DFT results

- SiO2/Si(001):Al_Si, interface site, abrupt model, 1.69·10¹⁴ at./cm²: r2SCAN (remark: includes band bending; an idealized interface; this method failed its lab check) potential step from the dopant (rise of SiO2's bands against Si's) 0.62 eV
- B substituting for Si at the TaSi2(10-10)/Si(001) interface, 1.12·10¹⁴ at./cm²: r2SCAN (remark: a nearly equal site gives another shift; an idealized interface; this method failed its lab check) shift of the electron barrier (doped less clean) 0.21 eV